Simulation summary

Calculations on Li5ThO5 (C2/m, no. 12) with r²SCAN yield an electrons per atom (filled shells, Th 6d) of 1.6, a band centre from the Fermi level (filled shells, Th 6d) of -2.89 eV, an electrons per atom (filled shells, Th 5f) of 0.8, a band centre from the Fermi level (filled shells, Th 5f) of -1.66 eV, an electrons per atom (filled shells, O 2p) of 5.0 and a band centre from the Fermi level (filled shells, O 2p) of -1.85 eV.
Calculations on La3BiTe2 (P-3m1, no. 164) with r²SCAN+rVV10 yield a colour CIELAB (L*) of 59, a colour CIELAB (a*) of 1, a colour CIELAB (b*) of -4 and a colour CIELAB (C*) of 4.
With r²SCAN, we obtain for Ta7Nb (I4/mmm) a wavelength (dip in reflectance) of 550 nm and a reflectance (dip in reflectance) of 36 %.
With r²SCAN+U shifted to the HSE06 gap, we obtain for NiF3 (C2, no. 5) a refractive index at long wavelengths of 2.08, an electronic permittivity of 4.33, a refractive index at 589 nm of 2.68, a birefringence at long wavelengths of 0.333, a birefringence at 589 nm of 1.174 and an onset of direct absorption at 1 per μm of 2.11 eV.
Calculations on RhPdIn2 (P4/mmm, no. 123) with r²SCAN yield a colour CIELAB (L*) of 70, a colour CIELAB (a*) of 6, a colour CIELAB (b*) of 2 and a colour CIELAB (C*) of 6.
Calculations on Hf2ZrFeCu2Al3 (Amm2) with r²SCAN yield a sizes of spin moments (with spin-orbit coupling, Fe) of 1.62 μB.
Calculations on Lu6Ni2Ga (Immm, no. 71) with r²SCAN yield a mean Bader charge (Lu) of 1.02 e, a mean Bader charge (Ni) of -1.97 e and a mean Bader charge (Ga) of -2.15 e.
With r²SCAN+rVV10, we obtain for Y6AuTe5 (C2/m) a nearest neighbours (Y–Au) of 2.84 Å and a nearest neighbours (Y–Te) of 3.08 Å.
With r²SCAN+rVV10, we obtain for SrCa3Sb3 (P213) a volume of 31.2 Å³ per atom.
Calculations on ScTiNi2Sn2 (R3m, no. 160) with r²SCAN yield a bulk modulus of 118 GPa.
Calculations on CdBeSe2 (Pna21) with r²SCAN yield a mean Bader basin volume (Cd) of 20.9 Å³, a mean Bader basin volume (Be) of 2.4 Å³ and a mean Bader basin volume (Se) of 32.8 Å³.
Calculations on Y3RhPt2Sn3 (P-62m) with r²SCAN yield an absorption of a small sphere in water (400 to 700 nm) of 12 μm²/μm³ and an absorption of a small sphere in water (700 to 1350 nm) of 4.5 μm²/μm³.